Simulation summary

Mo₄SiCN₂ (space group Pmm2, #25)
functional: r²SCAN
average volume per atom: 11.4 Å3/atom

Hf₂N₂O (space group I4/mmm, #139)
functional: TM
formation energy per atom: -2.21 eV per atom

Ca4GeAs (space group P4/mmm)
functional: r²SCAN
c-axis resistivity–mean free path product: 26.18 10⁻¹⁶ Ω m²

Ga₅P₃As₂ (space group Imm2, #44)
functional: PBEsol
longitudinal acoustic velocity (polycrystalline average): 5.557 km s⁻¹
transverse acoustic velocity vT in polycrystalline form: 3.247 km s⁻¹
θD from elastic constants: 388.1 K

Cs-Na-Au compound CsNa₂Au₃ (space group P4/mmm, #123)
functional: PBEsol
electronic DOS in a window of about ±0.2 eV centered on the Fermi energy: 0.253 states/eV per atom

GaNbF6 (space group Fm-3m)
functional: N12
average volume per atom: 22.8 Å3/atom

CdCs₂Cl₃I (space group I4mm, #107)
functional: HSE06
calculated direct gap Eg,dir: 3.790 eV

SrHOI (space group P6₃mc, #186), biaxial ε∥ = -3%, (0001) plane
functional: r²SCAN
frequency of the lowest Γ-point optical mode (negative values denote imaginary frequencies): 31.64 1/cm
average electronic part of the relative permittivity: 3.359
long-wavelength index of refraction (isotropic average): 1.833
signed birefringence (nε − nω): -0.013